Q: What does GFN1-xTB (tight binding) give for GeSi2N4 in Pm (-1% biaxial strain in the (100) plane)?
A: The hole effective mass m$_h$* harmonically averaged over directions is 2.015 mₑ, the strain energy per atom is 2.209 meV/atom and the mean in-plane stress (negative in compression) is -3.024 GPa.

Task: estimate the GGA-PBEsol result for BaCaAu$_2$Si$_2$ in No. 25 (-1.5% [001] uniaxial strain) (remark: doubtful).
Answer: strain energy per atom 1.739 meV/atom

Task: estimate the GGA-PBE result for Pb$_2$HfTiO$_6$ in No. 99.
Answer: hole effective mass m$_h$* harmonically averaged over directions 0.562 mₑ, shear modulus (VRH average) 44.04 GPa, Young's modulus E in the Hill approximation 115.2 GPa, elastic tensor component C$_{11}$ 242.8 GPa and elastic tensor component C$_{12}$ 74.46 GPa

Task: estimate the PBE+U result for MgTl$_2$CrF$_7$ in No. 46.
Answer: magnetic moment per atom 0.27 μB/atom